At the DFT-r2SCAN level, H-LaBO3(100) [P21/m] shows a surface energy of 0.78 J/m².
At the DFT-r2SCAN level, hexagonal technetium germanide Tc3Ge(11-20) [P63/mmc] shows a surface energy of 1.80 J/m².
At the DFT-r2SCAN level, monoclinic sodium tantalum nitride Na8Ta9N18(100) [C2/m] shows a surface energy of 0.91 J/m².
At the DFT-r2SCAN level, rhombohedral intermetallic Cu3Zn2Al3(10-11) [R-3m] shows a surface energy of 1.23 J/m².
According to DFT-PBEsol, tetragonal tantalum gallium arsenide TaGaAs(001) [P4/nmm] has a surface energy of 1.00 J/m².
According to DFT-r2SCAN, the (0001) surface of Ti2Be2C3 [R-3m] has a surface energy of 1.88 J/m².
According to DFT-r2SCAN, the (10-10) surface of Ni9Ir2Zn [P-3m1] has a surface energy of 2.32 J/m².
At the r2SCAN+rVV10 level, cubic europium bromide EuBr2(221) [Pa-3] (remark: perhaps lowered by a distortion) shows a surface energy of 0.36 J/m².
At the DFT-r2SCAN level, trigonal lithium indium niobium oxide Li13InNb14O28(11-20) [P-3] shows a surface energy of 1.63 J/m².
According to r2SCAN+rVV10, monoclinic (NH4)2C4O4(111) [C2/m] has a surface energy of 0.21 J/m².
At the r2SCAN+rVV10 level, orthorhombic Cs2GeCl4(120) [P21212] (remark: perhaps lowered by a distortion) shows a surface energy of 0.20 J/m².
At the DFT-r2SCAN level, tetragonal ordered ZrCoGa1.5Al3.5(116) [I4mm] (no spin) shows a surface energy of 1.57 J/m².
At the DFT-r2SCAN level, orthorhombic intermetallic WNiPt(013) [Pnma] (no spin) shows a surface energy of 2.67 J/m².
According to r2SCAN+rVV10, the (122) surface of MnSn3O8 [Pmmm] has a surface energy of 1.77 J/m².
According to DFT-r2SCAN, tetragonal strontium gallium tantalum oxide Sr2GaTaO6(121) [I4/m] (remark: may be polar) has a surface energy of 1.89 J/m².
According to r2SCAN+rVV10, monoclinic MgBeSi2N4(110) [Pc] (remark: may be polar) has a surface energy of 2.35 J/m².
At the DFT-r2SCAN level, monoclinic Ba8O(O2)7(001) [C2/m] shows a surface energy of 0.33 J/m².
At the DFT-r2SCAN level, the (211) surface of La12IrIn4 [Im-3m] shows a surface energy of 0.81 J/m².
At the DFT-r2SCAN level, orthorhombic lanthanum bismuth aluminum oxide LaBiAl2O6(001) [Cmc21] shows a surface energy of 1.37 J/m².
At the DFT-r2SCAN level, hexagonal intermetallic YZrRe3Os(11-23) [P-6m2] shows a surface energy of 2.73 J/m².
According to DFT-PBEsol, A15 Mo3Al(210) has a surface energy of 3.13 J/m².
According to DFT-r2SCAN, hexagonal intermetallic LaMgPd(10-10) [P-62m] has a surface energy of 0.97 J/m².
According to DFT-r2SCAN, orthorhombic lead hafnium oxide Pb3Hf2O10(310) [Pbcn] has a surface energy of 1.23 J/m².
According to DFT-r2SCAN, the (221) surface of W2Tc3 [P42/mnm] has a surface energy of 3.32 J/m².
At the DFT-r2SCAN level, the (01-12) surface of LaLu(BO3)2 [R-3] shows a surface energy of 0.92 J/m².
According to r2SCAN+rVV10, orthorhombic titanium sulfide TiS5(010) [Cmcm] has a surface energy of 0.16 J/m².
At the DFT-r2SCAN level, rhombohedral Ir4SiTe7(12-32) [R3] shows a surface energy of 0.71 J/m².
At the DFT-r2SCAN level, orthorhombic scandium zirconium oxide Sc2ZrO4(001) [Cmcm] shows a surface energy of 1.27 J/m².
At the DFT-r2SCAN level, hexagonal samarium niobium sulfide SmNb4S8(0001) [P63/mmc] shows a surface energy of 0.76 J/m².
At the r2SCAN+rVV10 level, the (21-30) surface of wurtzite BeTe [P63mc] shows a surface energy of 0.55 J/m².
According to DFT-r2SCAN, the (10-12) surface of Zr2NiP2 [P63/mmc] (no spin) has a surface energy of 1.86 J/m².
According to r2SCAN+U, rhombohedral lanthanum iron aluminum oxide La2FeAlO6(01-15) [R-3] has a surface energy of 1.42 J/m².